When S3SeSi4Zr4 (I4mm, no. 107) is calculated with r2SCAN, the transverse sound velocity v_t of the polycrystalline aggregate is 3.870 km s⁻¹ and the Debye characteristic temperature from elastic data is 491.5 K.

We ran LDA on CGeSi2 (I-42d, no. 122) ((001)-plane biaxial strain: -2.25%, cell clamped out of plane) and found that its E(ε) − E(0) is 15.72 meV per atom and its average in-plane stress (tensile positive) is -7.996 GPa.

We ran PBEsol+D3(BJ)-ATM on KLi2RbSe2 (P4mm, no. 99) and found that its static relative permittivity is 7.8.

When TaTiB4 (Pmma) (2 + 2 superlattice) is calculated with PBEsol, the λ_e-ph is 0.294 and the mean free path l_e of conduction electrons at 300 K is 17.07 nm.